gas-phase reaction Al(CH3CH(CH2)CH3)2(N(CH3)2) → Al(CH3CH(CH2)CH3)2 + N(CH3)2; r2SCAN+rVV10//PBE0-D3(BJ) (remark: not checked against measurements); ΔH_rxn at 298 K: 370.5 kJ/mol
reaction Mo((CH3)3CN)* + O* → Mo(CH3C(CH2)(CH3)N)* + OH* on Mo(110); harmonic transition-state theory on rev-vdW-DF2 (remark: this method missed its lab check on barriers; a bond is so stretched that an adsorbate may be little more than its pieces; a ligand is bound by another atom than usual; the barrier may be far too high, as the path may not begin at the reactant's lowest pose); log10 k_fwd (s⁻¹ per site, unit coverages) at 200 °C: -5.9; log10 k_fwd (s⁻¹ per site, unit coverages) at 300 °C: -2.7; log10 k_fwd (s⁻¹ per site, unit coverages) at 400 °C: -0.4
the reaction Ti(N(CH3)2)3(Cp)* + H* → Ti(N(CH3)2)3* + CpH* on Si-terminated C54-TiSi2(111); RPBE//rev-vdW-DF2 (remark: this method puts whole depositions too far uphill); energy change of the surface reaction, each species adsorbed on its own: 0.12 eV
amorphous HfO₂ with 6.7×10¹⁴ OH/cm², pentakis(dimethylamido)tantalum adsorbed, cell footprint 1.19 nm², gas pressure set to 10 Pa; transition-state theory on ωB97M-V//r2SCAN+rVV10 (remark: not checked against measurements; a lower, reacted state exists; one patch of a glass that a learned potential made); log10(θ) at adsorption-desorption equilibrium for the intact molecule, 250 °C, reactions ignored: -3.8